[PBEsol] AuMgMn3Sn [R3m, No. 160] (remark: not the ground state; doubtful): heat of formation = 0.20 eV atom⁻¹